Computed values

Task: estimate the r²SCAN shifted to the HSE06 gap result for NaPrO2 (space group #141).
Answer: refractive index at long wavelengths 1.87, electronic permittivity 3.49, refractive index at 589 nm 1.90, birefringence at long wavelengths 0.025, birefringence at 589 nm 0.027 and Abbe number 33

Task: estimate the r²SCAN+rVV10 shifted to the HSE06 gap result for K2SnTe3 (space group #64).
Answer: refractive index at long wavelengths 2.70, electronic permittivity 7.27, refractive index at 589 nm 3.71, birefringence at long wavelengths 0.239, birefringence at 589 nm 0.250 and onset of direct absorption at 1 per μm 2.06 eV

Task: estimate the r²SCAN shifted to the HSE06 gap result for RbK(BF4)2 (space group #166).
Answer: refractive index at long wavelengths 1.35, electronic permittivity 1.83, refractive index at 589 nm 1.36, birefringence at long wavelengths 0.000, birefringence at 589 nm 0.000 and Abbe number 150

Q: What does r²SCAN+rVV10 shifted to the HSE06 gap give for BaSrCa2S4 (space group #74)?
A: The refractive index at long wavelengths is 2.13, the electronic permittivity is 4.52, the refractive index at 589 nm is 2.21, the birefringence at long wavelengths is 0.005, the birefringence at 589 nm is 0.007 and the Abbe number is 17.

Q: What does r²SCAN+U+rVV10 shifted to the HSE06 gap give for CsTmMnBr6 (space group #149)?
A: The refractive index at long wavelengths is 1.74, the electronic permittivity is 3.03, the refractive index at 589 nm is 1.77, the birefringence at long wavelengths is 0.009, the birefringence at 589 nm is 0.011 and the Abbe number is 31.

Q: What does r²SCAN shifted to the HSE06 gap give for EuThF6 (space group Cmme)?
A: The refractive index at long wavelengths is 1.55, the electronic permittivity is 2.41, the refractive index at 589 nm is 1.58, the birefringence at long wavelengths is 0.016, the birefringence at 589 nm is 0.021 and the Abbe number is 28.

Task: estimate the r²SCAN+rVV10 shifted to the HSE06 gap result for Rb2PrErTe4 (space group #10).
Answer: refractive index at long wavelengths 2.48, electronic permittivity 6.17, refractive index at 589 nm 2.81, birefringence at long wavelengths 0.169, birefringence at 589 nm 0.320 and onset of direct absorption at 1 per μm 2.58 eV

Task: estimate the r²SCAN+rVV10 shifted to the HSE06 gap result for SrLaCuSeS2 (space group #63).
Answer: refractive index at long wavelengths 2.43, electronic permittivity 5.91, refractive index at 589 nm 2.59, birefringence at long wavelengths 0.099, birefringence at 589 nm 0.116 and onset of direct absorption at 1 per μm 2.75 eV

Q: What does r²SCAN+rVV10 shifted to the HSE06 gap give for RbCaBiI6 (space group P312)?
A: The refractive index at long wavelengths is 2.10, the electronic permittivity is 4.39, the refractive index at 589 nm is 2.23, the birefringence at long wavelengths is 0.017, the birefringence at 589 nm is 0.028 and the Abbe number is 10.

Task: estimate the r²SCAN+rVV10 shifted to the HSE06 gap result for Cs2PdCl6 (space group Fm-3m).
Answer: refractive index at long wavelengths 2.00, electronic permittivity 4.02, refractive index at 589 nm 2.16, onset of direct absorption at 1 per μm 2.91 eV, calculated onset above band gap 0.44 eV and onset of direct absorption at 10 per μm 3.06 eV

Q: What does r²SCAN+rVV10 shifted to the HSE06 gap give for C15H20Cl2NRh (space group #11)?
A: The refractive index at long wavelengths is 1.81, the electronic permittivity is 3.27, the refractive index at 589 nm is 1.86, the birefringence at long wavelengths is 0.064, the birefringence at 589 nm is 0.079 and the Abbe number is 22.

Q: What does r²SCAN+rVV10 shifted to the HSE06 gap give for C12H8Cl2FeN4 (space group #14)?
A: The refractive index at long wavelengths is 1.87, the electronic permittivity is 3.49, the refractive index at 589 nm is 2.05, the birefringence at long wavelengths is 0.416, the birefringence at 589 nm is 0.712 and the onset of direct absorption at 1 per μm is 2.30 eV.

Task: estimate the r²SCAN+U shifted to the HSE06 gap result for Be2FeF6 (space group #15).
Answer: refractive index at long wavelengths 1.40, electronic permittivity 1.95, refractive index at 589 nm 1.40, birefringence at long wavelengths 0.011, birefringence at 589 nm 0.011 and Abbe number 97

Task: estimate the r²SCAN+rVV10 shifted to the HSE06 gap result for Mg3Cd2O4(OH)2 (space group #164).
Answer: refractive index at long wavelengths 1.84, electronic permittivity 3.40, refractive index at 589 nm 1.88, birefringence at long wavelengths 0.052, birefringence at 589 nm 0.054 and Abbe number 30

Task: estimate the r²SCAN shifted to the HSE06 gap result for Ca2AgTaO6 (space group #11).
Answer: refractive index at long wavelengths 2.44, electronic permittivity 5.96, refractive index at 589 nm 3.33, birefringence at long wavelengths 0.565, birefringence at 589 nm 1.664 and onset of direct absorption at 1 per μm 1.92 eV

Task: estimate the r²SCAN+rVV10 shifted to the HSE06 gap result for Rb2PrCl5 (space group Pnma).
Answer: refractive index at long wavelengths 1.72, electronic permittivity 2.94, refractive index at 589 nm 1.74, birefringence at long wavelengths 0.010, birefringence at 589 nm 0.011 and Abbe number 43

Q: What does r²SCAN+rVV10 shifted to the HSE06 gap give for NbOCl3 (niobium(V) oxychloride) (space group #136)?
A: The refractive index at long wavelengths is 2.14, the electronic permittivity is 4.59, the refractive index at 589 nm is 2.26, the birefringence at long wavelengths is 0.029, the birefringence at 589 nm is 0.042 and the Abbe number is 13.

Task: estimate the r²SCAN shifted to the HSE06 gap result for KCO2N6 (space group #2).
Answer: refractive index at long wavelengths 1.74, electronic permittivity 3.03, refractive index at 589 nm 1.78, birefringence at long wavelengths 0.319, birefringence at 589 nm 0.347 and Abbe number 25

Task: estimate the r²SCAN shifted to the HSE06 gap result for TmAl3C3 (space group #194).
Answer: refractive index at long wavelengths 2.98, electronic permittivity 8.88, refractive index at 589 nm 3.56, birefringence at long wavelengths 0.136, birefringence at 589 nm 0.097 and onset of direct absorption at 1 per μm 1.93 eV

Task: estimate the r²SCAN shifted to the HSE06 gap result for CaBi2O4 (space group Imma).
Answer: refractive index at long wavelengths 2.37, electronic permittivity 5.61, refractive index at 589 nm 2.55, birefringence at long wavelengths 0.069, birefringence at 589 nm 0.120 and onset of direct absorption at 1 per μm 2.82 eV

Q: What does r²SCAN shifted to the HSE06 gap give for Li7OF5 (space group Cmcm)?
A: The refractive index at long wavelengths is 1.44, the electronic permittivity is 2.08, the refractive index at 589 nm is 1.45, the birefringence at long wavelengths is 0.025, the birefringence at 589 nm is 0.026 and the Abbe number is 85.

Q: What does r²SCAN shifted to the HSE06 gap give for Cs2AuIF8 (space group Immm)?
A: The refractive index at long wavelengths is 1.64, the electronic permittivity is 2.69, the refractive index at 589 nm is 1.66, the birefringence at long wavelengths is 0.222, the birefringence at 589 nm is 0.241 and the Abbe number is 42.

Task: estimate the r²SCAN+rVV10 shifted to the HSE06 gap result for CmH2I (space group #166).
Answer: refractive index at long wavelengths 2.39, electronic permittivity 5.69, refractive index at 589 nm 2.51, birefringence at long wavelengths 0.042, birefringence at 589 nm 0.069 and onset of direct absorption at 1 per μm 3.06 eV

Task: estimate the r²SCAN shifted to the HSE06 gap result for CsCuH2F8 (space group #12).
Answer: refractive index at long wavelengths 1.72, electronic permittivity 2.96, refractive index at 589 nm 1.86, birefringence at long wavelengths 0.037, birefringence at 589 nm 0.064 and onset of direct absorption at 1 per μm 2.85 eV